With DFT-r2SCAN, we obtain for Se substituting for P (next to 4 Al) in ordered In0.25Ga0.25Al0.5P in P222_1 (1-in-16 replacement) a theoretical widest gap near the Fermi level of 1.630 eV and a theoretical gap between filled and empty levels of 0.000 eV.
Calculations on Ge substituting for C (site 3 of 8) in 24R-SiC (3.12% Ge substitution) with DFT-r2SCAN yield a theoretical widest gap near the Fermi level of 0.352 eV and a theoretical gap between filled and empty levels of 0.352 eV. When undoped SiC (24R, R3m) is measured, the band gap is 2.73 eV (indirect, exciton energy gap, free-exciton binding energy not added, low temperature, optical absorption and luminescence).
With DFT-r2SCAN, we obtain for SrMnTeO6 in P312 a theoretical widest gap near the Fermi level of 2.301 eV and a theoretical gap between filled and empty levels of 2.301 eV.
With r2SCANh, we obtain for Zn substituting for Ta in wolframite InTaO4 in P2/c (1 in 4) a theoretical widest gap near the Fermi level of 2.960 eV, a theoretical gap between filled and empty levels of 0.699 eV, a net spin moment of the cell of 3 μB and a largest spin moment on one atom of 0.867 μB.
With DFT-HSE06, we obtain for Pd substituting for Y in Y2C3N6 in P-1 (1-in-6 replacement) (remark: doubtful: a hybrid seldom loses a moment, so this one has probably kept a false state from its start) a theoretical widest gap near the Fermi level of 1.623 eV, a theoretical gap between filled and empty levels of 0.000 eV, a net spin moment of the cell of 0.000 μB and a largest spin moment on one atom of 0.000 μB.
Calculations on neutral Se on the Sn site in Hf2SnSSe5 in P3m1 (36-atom supercell) with TASK yield a theoretical widest gap near the Fermi level of 1.249 eV and a theoretical gap between filled and empty levels of 1.249 eV.
Calculations on MoBr3 in Pmmn with DFT (LDA) yield a theoretical widest gap near the Fermi level of 0.867 eV and a theoretical gap between filled and empty levels of 0.867 eV.
Calculations on Sc3InS6 in R3 with DFT-HSE06 yield a theoretical widest gap near the Fermi level of 2.413 eV and a theoretical gap between filled and empty levels of 2.413 eV.
Calculations on Se substituting for As in ordered AlP0.5As0.25Sb0.25 in Amm2 (1-in-6 replacement) with DFT (LDA) yield a theoretical widest gap near the Fermi level of 0.348 eV and a theoretical gap between filled and empty levels of 0.000 eV.
Calculations on Sn substituting for Al (site 3 of 3) in ordered Sc0.5Al0.5N in C2/m (1-in-8 replacement) with DFT-HSE06 yield a theoretical widest gap near the Fermi level of 1.958 eV and a theoretical gap between filled and empty levels of 0.000 eV.
Calculations on In substituting for Sn in SrSn2Se3 in C2/m (1 in 10) with DFT-HSE06 yield a theoretical widest gap near the Fermi level of 0.758 eV and a theoretical gap between filled and empty levels of 0.000 eV.
Calculations on P substituting for Se in ordered Mg0.5Cd0.5Se in P-4m2 (1-in-16 replacement) with DD-RSH-CAM yield a theoretical widest gap near the Fermi level of 1.657 eV, a net spin moment of the cell of 1 μB and a largest spin moment on one atom of 0.253 μB.